DFT results

crystal & symmetry & system & method & remark & formation energy [eV] & lab value \\
\hline
ordered MoSe$_{0.75}$Te$_{1.25}$ & Cm & V$_{Te}$ (q = 0) (site 3 of 5), 24-atom cell, chemical potentials of the pure elements & PET-OMAD-S (machine-learned potential) & doubtful: it includes the strain energy of another functional's geometry & 3.0 & - \\
Ga1 Li1 S2 & Pna2$_1$ & V$_{S}$ (q = 0) (site 2 of 2), 32-atom cell, chemical potentials of the pure elements & DFT (LDA) & doubtful: it includes the strain energy of another functional's geometry & 3.1 & - \\
ordered ZrAs$_{1.5}$P$_{0.5}$ & Pm & V$_{As}$ (q = 0) (site 5 of 6), 24-atom cell, chemical potentials of the pure elements & PET-OMat-S (machine-learned potential) & - & 2.1 & - \\
2H-LiNbS$_2$ & - & V$_{Nb}$ (q = 0), 32-atom cell, chemical potentials of the pure elements & WC & doubtful: it includes the strain energy of another functional's geometry & 5.3 & - \\
ordered ZnS$_{0.6}$Se$_{0.4}$ & Cm & Se$_{S}$ (q = 0) (site 2 of 3), 30-atom cell, chemical potentials of the pure elements & revTPSS & doubtful: it includes the strain energy of another functional's geometry & 0.3 & - \\
ordered Mg$_{0.25}$Zn$_{0.75}$Te & P-43m & Zn$_{Mg}$ (q = 0), 32-atom cell, chemical potentials of the pure elements & DFT-PBE & - & 0.7 & - \\
β-Ti$_3$Au & Pm-3n & H$_{i}$ (q = 0), 32-atom supercell, Au-rich conditions & PET-OMAD-S (machine-learned potential) & - & -0.5 & - \\
Al1 Mg14 Zn1 & Amm2 & O$_{i}$ (q = 0), 32-atom cell, chemical potentials of the pure elements & DFT-PBEsol & doubtful: it includes the strain energy of another functional's geometry & -4.4 & - \\
Al4 Co1 Ir1 & P4/mmm & V$_{Ir}$ (q = 0), 24-atom cell, chemical potentials of the pure elements & DFT-PBEsol & - & 3.0 & - \\
WC-type NbN & - & V$_{Nb}$ (q = 0), 36-atom supercell, Nb-rich conditions & PET-OMat-S (machine-learned potential) & - & 2.9 & - \\
hcp Mg & P63/mmc & neutral Mg vacancy, 36-atom cell, from the pure elements & DFT-r2SCAN & doubtful: it includes the strain energy of another functional's geometry & 1.0 & Mg (hcp, P63/mmc): vacancy formation energy = 0.89 eV (one of two values listed) \\
Hf3ZrSe5Te3 & Pm & neutral Zr-on-Hf antisite (site 3 of 3), 24-atom cell, from the pure elements & MACE-MPA-0+D3(BJ) (machine-learned potential) & - & -0.1 & - \\
Hf4 S2 Se8 Ti1 & P3m1 & S$_{Hf}$ (q = 0) (site 1 of 4), 45-atom cell, chemical potentials of the pure elements & PBE+D3(BJ) & - & 5.2 & - \\
ordered Si$_{0.5}$Ge$_{2.5}$N$_4$ & Pm & V$_{N}$ (q = 0) (site 1 of 8), 28-atom cell, chemical potentials of the pure elements & DFT-r2SCAN & - & 3.9 & - \\
Co1 Si2 & R-3m & Si$_{Co}$ (q = 0), (111) biaxial strain ε = -2.25%, 24-atom cell, Si-rich limit & DFT-PBEsol & - & 0.9 & - \\
Ir1 Pd1 Pt2 Si4 & Pm & Ir$_{Pt}$ (q = 0) (next to 2 Pd, 2 Pt and 6 Si), 32-atom cell, chemical potentials of the pure elements & DFT-PBE & - & -0.1 & - \\
LuTe2 & P4/nmm & neutral Lu vacancy, 24-atom cell, Te-rich & PET-OMat-S (machine-learned potential) & - & 0.0 & - \\
Sn1 Zr3 & Fm-3m & Sn$_{Zr}$ (q = 0) (next to 8 Zr), 32-atom supercell, Zr-rich conditions & r2SCAN+SOC & doubtful: it includes the strain energy of another functional's geometry & -1.2 & - \\
rutile OsO$_2$ & - & B$_{i}$ (q = 0), 24-atom supercell, O-rich conditions & DFT-PBEsol & - & 1.1 & - \\
Ge1 N4 Si1 Sn1 & Pm & Sn$_{Ge}$ (q = 0) (site 1 of 2), 28-atom cell, chemical potentials of the pure elements & DFT-PBEsol & - & 1.5 & - \\
HfSiC2 & R3m & neutral Hf vacancy, 28-atom cell, from the pure elements & DFT-r2SCAN & - & 7.5 & - \\
C1 Ge3 Si2 & Imm2 & V$_{Ge}$ (q = 0) (next to 4 Si), 30-atom cell, chemical potentials of the pure elements & DFT-PBE & doubtful: it includes the strain energy of another functional's geometry & 0.5 & - \\
CoNi3Si8 & Cmmm & neutral Si interstitial, 24-atom cell, from the pure elements & DFT-PBE & doubtful: it includes the strain energy of another functional's geometry & 4.7 & - \\
Ga1 In4 P2 Sb3 & Cm & V$_{P}$ (q = 0) (next to 4 In), 30-atom cell, chemical potentials of the pure elements & PBE+D3(BJ) & doubtful: it includes the strain energy of another functional's geometry & 2.2 & - \\